DFT results

Calculations on the ionization of [Ru(C$_{3}$H$_{4}$N$_{2}$)(H$_{2}$O)$_{5}$]²⁺ in water to H⁺ and the conjugate base [Ru(C$_{3}$H$_{4}$N$_{2}$)(OH)(H$_{2}$O)$_{4}$]⁺ (ligand, in any protonation state: imidazole) with ωB97M-V/SMD//B3LYP-D4 with 12 explicit outer waters plus a DLPNO-CCSD(T) correction found without them (remark: the same calculation in ωB97M-V/SMD missed its lab check; the method's mean absolute error on like measurements is 1.9 log units) yield a pKa at 25 °C of 8.1. With HISS, we obtain for N on O's site in amorphous InGaZnO4 of low density (5.53 g/cm³) (at an O site originally bonded to Ga at 1.88 Å, Zn at 1.99 Å, Ga at 2.02 Å, In at 2.31 Å) (remark: a learned potential made the glass; not checked against measurements, and a related check on crystals missed; a single hole may be bound too weakly; one site in one model) a transition level below conduction band (+1/0) of 0.40 eV, a transition level below conduction band (0/-1) of 1.72 eV, a transition level above valence band (+1/0) of 3.00 eV and a transition level above valence band (0/-1) of 1.68 eV. With detailed balance with unit sticking on r²SCAN+rVV10//rev-vdW-DF2, we obtain for HI adsorbed on the Si-terminated Mo$_{5}$Si$_{3}$(110) surface (remark: the same calculation in rev-vdW-DF2 missed its lab check on binding energies; some starts fell apart, so it may be short-lived) a log10 of the desorption rate constant in s⁻¹ (200 °C) of 9.7, a log10 of the desorption rate constant in s⁻¹ (300 °C) of 10.6 and a log10 of the desorption rate constant in s⁻¹ (400 °C) of 11.3. With r²SCAN ΔSCF on r²SCAN+rVV10 geometries, we obtain for an F atom (bonded to B, and to Mo of the surface) of intact adsorbed BF3 on Mo(110) slab with a p(2×1) array of O adatoms in threefold-coordinated hollows (½ monolayer) (areal coverage of 0.89 per square nanometer) (remark: its lab check passed, but had no case like this) a core-level F 1s binding energy (from the Fermi level, calibrated to one measured line) of 685.47 eV. With scalar-relativistic ωB97M-V, we obtain for the isolated neutral O–Sb diatomic system (lowest-lying state found, central collision (b = 0), energy in the centre-of-mass frame) (remark: not checked against measurements) a distance of closest approach (at 1000 eV) of 0.4703 Å and a distance of closest approach (at 3000 eV) of 0.3034 Å. Calculations on a shorted capacitor of wurtzite Al0.67Sc0.33N (0001) between Al(111) electrodes (8 cation planes thick, ordered alloy with zigzag chains of the rarer cation, fcc Al strained to fit the film, abrupt single-domain model, with 1/3 N removed for each outermost cation at its top interface, at the bottom electrode) with PBEsol with a finer k-mesh on r²SCAN+rVV10 geometries (remark: the same calculation in r2SCAN+rVV10 missed its lab check; an electrode reconstructed; includes any change in the interface's bonding) yield a change in the electron barrier on polarization switching (pointing away from the electrode minus toward it) of -0.22 eV. With r²SCAN+SOC, we obtain for Heusler MgNi$_{2}$In in Fm-3m, cubic (remark: not checked against measurements) a product ρλ of resistivity and mean free path (constant mean free path) of 7.65 ×10⁻¹⁶ Ω m². Calculations on the etch step *Al + *OH + HBr(g) → *Al-Br + H2O(g) (HBr turning OH into H2O) on amorphous Al2O3 with 7.2 OH per nm² (1.11 nm² cell) with RPBE//r²SCAN+rVV10 (remark: not checked against measurements; a higher saddle may lie on the way; a lower path may exist; one patch of a glass that a learned potential made; other bonds change too; the saddle covers only a later part of the step; the saddle covers only part of the step; the surface is metastable, as it has a lower form) yield a reverse barrier (from the adsorbed products) of 0.25 eV. With transition-state theory on rev-vdW-DF2//r²SCAN+rVV10, we obtain for the reaction [C5H7O2]* + Ru(dmbd)(CO)3 → [C5H7O2]Ru(dmbd)(CO)2* + CO (Ru(dmbd)(CO)3 = tricarbonyl(2,3-dimethylbutadiene)ruthenium) at a full inhibitor layer of acetylacetone (enol) (bound by Hacac → C5H7O2* + ½ H2; 3.4 per nm²) on clean TiN(100) surface (surface cell area 1.78 nm², p = 10 Pa) (remark: not checked against measurements; from a constrained structure, not a true saddle; its electronic state is in doubt; with estimated vibrations) a log10 of the rate constant of the reaction from the adsorbed state in s⁻¹ (250 °C) of -42.2. Calculations on a Zn atom (neighbours O at 1.94, 1.95 and 2.00 Å; nearest metal Ga at 2.94 Å; 2.58 Å from the defect) at an O vacancy (charge +1; the missing O was bonded to 2 Ga and 2 Zn; nearest metals Ga at 2.2 Å, Ga at 2.3 Å, Zn at 2.4 Å, Zn at 2.6 Å and Ga at 3.5 Å) in amorphous Ga-Zn-O with Ga:Zn = 2:1 with HSE06 on r²SCAN geometries (remark: not checked against measurements; a learned potential made the glass; the isotropic part lacks core polarization; this form is never the stable one in HSE06) yield an isotropic ⁶⁷Zn hyperfine coupling of 81.6 MHz, a principal ⁶⁷Zn hyperfine value (smallest in size) of 74.8 MHz, a principal ⁶⁷Zn hyperfine value (middle in size) of 76.8 MHz and a principal ⁶⁷Zn hyperfine value (largest in size) of 93.2 MHz. With r²SCAN+rVV10//rev-vdW-DF2, we obtain for the reaction RuCl(CO)3* → Ru(CO)3* + Cl* on Ru/Si-terminated CsCl-type RuSi(110) (remark: the same calculation in rev-vdW-DF2 missed its lab check) an activation barrier from the adsorbed reactant of 0.65 eV. Calculations on gadolinium- and fluorine-doped tetragonal Hf$_{0.5}$Zr$_{0.5}$O$_{2}$ (space group P42/nmc) with Gd on 6.25% of the cation sites and F on 3.12% of the anion sites (fully relaxed, single Hf$_{15}$Zr$_{15}$Gd$_{2}$O$_{62}$F$_{2}$ SQS) with HSE06 on r²SCAN+rVV10 geometries (remark: not checked against measurements; 4f levels left out) yield a highest filled level relative to the polar Pca21 phase's (aligned at the anions) of -0.13 eV and a lowest empty level relative to the polar Pca21 phase's (aligned at the anions) of 0.08 eV. Calculations on the Mo$_{3}$Si film grown by thermal ALD from successive MoI$_{4}$, SiH$_{4}$ and H$_{2}$ exposures, in that order, on Si-terminated Mo$_{3}$Si(110) (doses: 10 Pa for 2 s then 100 Pa for 10 s then 100 Pa for 10 s, with 5 s purges) with a mean-field microkinetic model on optB88-vdW//rev-vdW-DF2 (worse than guessing on published processes) (remark: this model missed its lab check; growth from the precursor alone may be false; some by-products' volatility is assumed; unlimited, CVD-like growth from an endless supply of gas, off the film's composition, with solid MoI2 favoured) yield a net Mo growth per cycle (400 °C) of 3200 atoms/nm² and a net Si growth per cycle (400 °C) of 6500 atoms/nm². With r²SCAN-D4/SMD//B3LYP-D4, we obtain for the aqueous cleavage of the Si-Si bond of SiH2(OH)-SiH2PH2 (a cluster model of phosphorus-doped silicon) by OH⁻ (3 further explicit waters, etchant at 1 mol/L, associative path) (remark: this method missed its lab check; in ωB97M-V/SMD it lies below a neighboring minimum, so is no barrier from that side) a Gibbs energy of the second transition state relative to the separated reactants (Si-Si breaks, 25 °C) of 14.1 kJ/mol. With r²SCAN+rVV10, we obtain for the reaction Si* + F* + CH4(g) → Si(CH3)* + HF(g) at a top Si atom (originally bonded to 3 N and 1 F) on (0001) face of beta-Si$_{3}$N$_{4}$ bearing 6.0 fluorine atoms and 6.0 NH per square nanometer (lateral cell area of 1.50 nm²) (remark: not checked against measurements) a reaction energy of the ligand's uptake of 1.79 eV. With r²SCAN, we obtain for wurtzite GaN with Sc on 50% of the cation sites ((0001) film at +1% biaxial strain, one quasi-random Ga24Sc24N48 cell, lowest unconstrained path found for polarization reversal in 48 formula units) (remark: not checked against measurements) a switching barrier of 55.0 meV per formula unit. With ωB97M-V//ωB97X-D3(BJ), we obtain for cleavage of the NbCl$_{2}$–F bond in gas-phase NbFCl$_{2}$ (remark: not checked against measurements) a bond dissociation energy at 0 K of 5.87 eV. With rev-vdW-DF2, we obtain for cyclic CH(SiH$_{2}$)CHCHCHCH adsorbed on the Si-terminated (10-11) surface of hexagonal MoSi$_{2}$ a net Bader charge on the adsorbate of -1.20 e, a work function change on adsorption (one adsorbate per 1.07 nm²) of -0.65 eV and a highest harmonic wavenumber of the adsorbate of 3116 cm-1. Calculations on a bilayer of α-In2Se3 (fourfold side up) on α-In2Se3 (fourfold side down) in AbBcA AcBbA stacking (strain: +1% biaxial, stacking order: bottom → top, anions: uppercase) with optB86b-vdW (remark: not checked against measurements; sensitive to the choice of valence shells) yield an energy relative to AbBcA BaCcB stacking of 118.86 meV per unit cell and an interlayer spacing between the facing atomic planes of 3.791 Å. Calculations on the gas-phase dissociative electron attachment e⁻ + MeCHO → HCO + CH3⁻ (parent molecule: acetaldehyde) with B2GP-PLYP-D3(BJ)//ωB97X-D3(BJ) (remark: not checked against measurements) yield a thermochemical threshold energy at 0 K of 3.52 eV. Calculations on Si vacancy in Zr2Si in I4/mcm with r²SCAN + dilute-defect thermodynamics (remark: not checked against measurements) yield an effective formation energy at low temperature (stoichiometric crystal) of 2.51 eV. Calculations on nitrogen substituting for oxygen in amorphous indium gallium zinc oxide (In:Ga:Zn = 3:1:1) (first shell of the O site before the defect is introduced: Zn at 1.92 Å, In at 2.06 and 2.08 Å) with DD-PBE0 (remark: a learned potential made the glass; not checked against measurements, and a related check on crystals missed; a single hole may be bound too weakly; one site in one model) yield an effective correlation energy U of 0.15 eV. With r²SCAN+SOC + Boltzmann transport with a constant mean free path, we obtain for BaPt2 in Fd-3m (r2SCAN structure) (remark: the same calculation in r2SCAN missed its lab check; the mean Hall coefficient's sign depends on the scattering that is assumed) an ordinary weak-field Hall coefficient at 295 K (negative if electron-like) of -4.49 ×10⁻¹⁰ m³/C. With PBEsol + non-self-consistent spin-orbit coupling, we obtain for a free-standing 1.8 nm thick (110) film of platinum in Fm-3m, cubic (thickness 13 ML, temperature 300 K, current direction [1-10]) (remark: not checked against measurements) a ballistic conductance per width of 31.2 G₀/nm, a ballistic conductance per cross-sectional area of 1.34 ×10¹⁵ S/m², a ratio to the bulk's ballistic conductance per area of 0.763 and a ratio to the bulk's conductivity (at the same constant relaxation time) of 0.569.